Computed values

At the HSE level, a Sc-on-Al substitution neighboring a missing Al atom in w-AlN (charge 0, spin 3/2, about Cs symmetry, nucleus: Al with 4 N at 1.86 to 1.89 Å, 3.8 Å from the atom with the most spin, mean of 2 alike) shows an aluminum-27 nuclear quadrupole coupling eQV_zz/h of -3.12 MHz, a quadrupolar asymmetry parameter η_Q of 0.80, a spin density integrated over the atom's Voronoi cell of -0.001 electrons, a s-projected spin magnetization within the atom's PAW sphere of -0.003 electrons, a local p-channel spin population (PAW-sphere projection) of -0.004 electrons and a d contribution to the site's PAW-sphere spin magnetisation of 0.004 electrons.
At the PBEsol on HSE06 geometries level, a Mo-on-Al substitution in corundum (Al2O3) (charge 0, spin 3/2, about C3 symmetry, nucleus: Al with 6 O at 1.84 to 1.98 Å, 3.53 Å from the atom with the most spin, mean of 3 alike) shows an aluminum-27 nuclear quadrupole coupling eQV_zz/h of 2.12 MHz and a spin density integrated over the atom's Voronoi cell of 0.004 electrons.